Calculated properties

Calculations on Ce center in the {Ca8Lu4}[Hf8](Al12)O48 lattice with VASP (PBE) yield an a_host of 12.485 Å and a photon energy of the emitted light of 2.880 eV.